Crystal; Symmetry; Case; Functional; Remark; V/N [Å³/atom]
InGa2Si; Pmmm; -; DFT (PBEsol); -; 19.3
chalcopyrite magnesium silicon arsenide; I-42d; -3% equibiaxial strain in (001); B3PW91; -; 23.0
PbLa2TiO6; P21/c; -; SevenNet-l3i5 (machine-learned potential); -; 15.0
ScRhAu2; P4/mmm; -3% [110] uniaxial strain; MS2; -; 16.1
CrIrS; Cmcm; -; vdW-DF2; -; 18.3
beryllium selenide (BeSe); P42/mnm; -; DFT-LDA; -; 17.3
SrAu2Al3; P6/mmm; -; r2SCAN+rVV10; -; 19.7
Ta2Nb2AsN3; Pmm2; -1.6% equibiaxial strain in (001); MACE-MPA-0 (machine-learned potential); doubtful: it relaxed to a cell whose proportions differ from the given one's by over 8%; 12.5
HfZrMo2N4; P2/m; -; DFT (PBEsol); -; 10.8
Ca4AlAs; P4/mmm; -; optB88-vdW; -; 31.5
MgAl2Se4; I422; -; DFT (PBEsol); -; 22.8
ScAgSe2; C2/m; -; DFT (PBEsol); -; 22.4